{"formula": "CaCu5-type NdPt₅", "xc": "r2SCAN meta-GGA", "Nd c-axis RMS displacement at 298 K [Å]": 0.143, "u_rms,⊥c(Nd, 298 K) [Å]": 0.087, "Pt c-axis RMS displacement at 298 K [Å]": 0.063, "u_rms,⊥c(Pt, 298 K) [Å]": 0.085}
{"formula": "Hf2Pt2InBi", "sg": "I-42d", "case": "at 600 K", "xc": "r2SCAN meta-GGA", "percentage ratio of third-order to harmonic forces under classical thermal sampling": 20, "percent 4-phonon contribution to τ⁻¹ of heat-carrying phonons": 7, "off-diagonal contribution to lattice thermal conductivity in percent": 5}